Computed values

| Compound | Symmetry | System | Functional | Remark | Result |
|---|---|---|---|---|---|
| the reaction Zr(CH3O)(CH3)* → Zr(CH3O)* + CH3* on Si-terminated ZrSi2(021) (axes c < a < b) | - | - | harmonic transition-state theory on r2SCAN+rVV10//rev-vdW-DF2 | the same calculation in rev-vdW-DF2 missed its lab check on barriers | log10 of the forward rate constant in s⁻¹ (200 °C) 9.7; log10 of the forward rate constant in s⁻¹ (300 °C) 10.3; log10 of the forward rate constant in s⁻¹ (400 °C) 10.7; log10 of the backward rate constant in s⁻¹ (300 °C, per site at unit coverages) 3.1 |
| quartz (silicon dioxide) | P3221, trigonal | complex of interstitial O and a Zr-on-Si substitution, charge -1, spin 1/2, about C1 symmetry, nucleus: O with 2 Si at 1.59 to 1.62 Å, 2.57 Å from the atom with the most spin | hybrid DFT (HSE06) | - | isotropic ¹⁷O hyperfine coupling a -14.3 MHz; axial ¹⁷O hyperfine coupling b (A∥ = a + 2b) -3.05 MHz; quadrupole coupling eQVzz/h of ¹⁷O -5.59 MHz; field-gradient asymmetry η 0.02; net spin on the atom (in its Voronoi cell) 0.017 electrons; net s spin on the atom (in its PAW sphere) 0.002 electrons |
| reaction N2H4* → 2 NH2* on Ru(0001) precovered with 1.9 chd per nm² | - | 1.59 nm² cell, chd: 1,3-cyclohexadiene | r2SCAN+rVV10//rev-vdW-DF2 | the same calculation in rev-vdW-DF2 missed its lab check on clean surfaces' barriers; any barrier to entering the layer is left out | energy of the transition state relative to the gas-phase reactant -0.90 eV |
| the reaction O2* → 2 O* on Al-terminated D023-ZrAl3(110) | - | - | optB88-vdW//rev-vdW-DF2 | the same calculation in rev-vdW-DF2 missed its lab check; it probably has a faster way to split; no saddle, as the path falls straight to the products; a reactant or product has no intact minimum | energy of the proposed path's top relative to the gas-phase reactant -3.46 eV |
| gas-phase ion-pair formation e⁻ + TaO(OH)(OtBu)2 → Ta(OH)(OtBu)2⁺ + O⁻ + e⁻ | - | - | PBE0-D3(BJ)//ωB97X-D3(BJ) | not checked against measurements | thermochemical threshold energy at 0 K 12.01 eV |
| amorphous InGaZnO4 (a-InGaZnO4) | - | In atom (neighbours O at 2.05, 2.12, 2.23 and 2.29 Å; nearest metal Zn at 3.17 Å; 3.93 Å from the defect) at an O vacancy holding one H (charge 0; as H on metal; the missing O was bonded to 3 In; nearest metals In at 2.0 Å, In at 2.2 Å, In at 2.3 Å, Zn at 3.1 Å and In at 3.1 Å) | LAK on r2SCAN geometries | not checked against measurements; a learned potential made the glass; the structure isn't a minimum in HSE06; it may ionize in a larger cell; the isotropic part lacks core polarization; this form is never the stable one in HSE06 | isotropic ¹¹⁵In hyperfine coupling 695 MHz; principal ¹¹⁵In hyperfine value (smallest in size) 666 MHz; principal ¹¹⁵In hyperfine value (middle in size) 671 MHz; principal ¹¹⁵In hyperfine value (largest in size) 750 MHz |
| NH2 on hydroxylated MgO(111) (13.1 μ-OH per nm²) | - | non-dissociative adsorption, θ = 1.09 nm⁻² | r2SCAN+rVV10 | not checked against measurements | adsorption energy (negative if bound) -0.31 eV |
| dimer-reconstructed Si(100)-(2×1) surface with each dimer atom capped by one F | - | etch step (*O)(*Si)(*SiF)SiF + F(g) → (*O)(*SiF)SiF2 + *Si• (F• breaking the Si-Si back bond; O inserted in one of its back bonds), 1.18 nm² supercell | r2SCAN+rVV10 | this method missed its lab check on barriers; no saddle was found; semilocal DFT tends to lower or remove radicals' barriers | activation barrier (from the start of the path) 0.00 eV |